DFT results

Y2MgCu2 in P4/mbm, (110) slab, a half layer of Mg termination above Y; r2SCAN; surface energy 1.17 J m-2
Pb4Zr3TiO12 in I4mm, (100) surface, ending in half a plane of Pb4O4 over Zr3TiO8; r2SCAN; surface energy 0.88 J m-2
Cu4TiS4 in I-42m, (001) slab, Cu termination above 2 S; r2SCAN; surface energy 0.35 J m-2
LiBa3N in P6_3/mmc, (10-10) slab, Li termination above Ba; r²SCAN+rVV10; surface energy 0.32 J m-2
Ta7Mo in C2/m, (112) slab, Ta7Mo termination above Ta7Mo; r2SCAN; surface energy 2.63 J m-2
CaTi2F10 in C2, (10-2) slab, F termination above F and CaTi2F6; r2SCAN; surface energy 0.18 J m-2
Sb2S3 in P2_1/m, (21-1) slab, Sb2S3 termination above Sb2S3; r²SCAN+rVV10; surface energy 0.29 J m-2
C9H7BrCuN3O2 in P-1, (103) slab, 2 H termination above CuH; r²SCAN+rVV10; surface energy 0.17 J m-2
SnSbSe3 in P2_1/m, (10-1) slab, Se termination above Sb, Se, Se, Sn and Se; r²SCAN+rVV10; surface energy 0.37 J m-2
K2LiAlP2 in Ibam, (010) slab, K termination above P; r2SCAN (remark: The ionisation energy lies outside the usual range, so it may be wrong); surface energy 0.16 J m-2
cubic antiperovskite Ca3BiN, (210) slab, a half layer of CaBi termination above Ca2N; r2SCAN; surface energy 1.06 J m-2
YAg(CO3)2 in C2/c, (11-1) slab, YCO2 termination above O; r2SCAN; surface energy 0.74 J m-2